DFT results

HfVW in P3m1; DFT-PBEsol; volume: 16 Å³ per atom
rhombohedral potassium thallium lead chloride KTlPb₂Cl₆ in R3, +3% biaxial strain in the (10-10) plane; DFT (LDA); volume: 31 Å³ per atom
orthorhombic AgAsS in Pnma; hybrid DFT (HSE06); volume: 24 Å³ per atom
BaPdSnSi2 in I4mm; PET-OMAD-S (machine-learned potential); volume: 22 Å³ per atom